| compound | space group | method | density [g/cm3] | average nearest-neighbour interatomic distance [Å] | unit-cell parameter a [Å] | lattice parameter c [Å] | average distance from Ti to its 8 nearest neighbors [Å] | average distance from Ta to its 8 nearest neighbors [Å] |
|---|---|---|---|---|---|---|---|---|
| TaTi5In2 | I4/mmm | DFT (r2SCAN) | 7.414 | 2.834 | 4.709 | 13.13 | 2.857 | 2.798 |